First-principles data

Calculations on Ti5S8 (space group C2/m) (+2.4% biaxial strain in the (001) plane, other dimensions held) with GFN1-xTB (tight binding) (remark: doubtful: it relaxed to a cell whose proportions differ from the given one's by over 8%) yield a density of states within about 0.4 eV of the Fermi energy of 1.587 states/eV per atom, an energy difference ΔE with respect to the unstrained lattice of 10.20 meV/atom and an average of the two in-plane principal stresses (tension taken as positive) of 3.164 GPa.
With PBE, we obtain for CuSe4W (space group P-1, no. 2) a density of states within about 0.4 eV of the Fermi energy of 0.489 states/eV per atom.
With optB88-vdW, we obtain for Fe2Co3PtNi6 (space group Pm) (+1% biaxial strain in the (010) plane) a density of states within about 0.4 eV of the Fermi energy of 1.070 states/eV per atom, a degree of spin polarisation around EF of -51.29 % and a largest atomic spin magnetic moment of 2.786 μ_B.
With BLYP, we obtain for orthorhombic NiSiTi (space group Pnma, no. 62) (+3% uniaxial strain along [010], other dimensions held) a density of states within about 0.4 eV of the Fermi energy of 0.612 states/eV per atom.